Computed values

wurtzite GaN (space group P63mc), B on Ga's site next to interstitial Be, charge +1, spin 1/2, about Cs symmetry, nucleus: Ga with 4 N at 1.93 to 2.08 Å, 2.5 Å from the atom with the most spin, mean of 2 alike by DD-PBE0 on HSE06 geometries (remark: this charge is never the stable one; the isotropic part lacks core polarization) → A_iso(⁶⁹Ga) -61.3 MHz, anisotropic part (A∥ − a_iso)/2 of the ⁶⁹Ga hyperfine interaction 9.98 MHz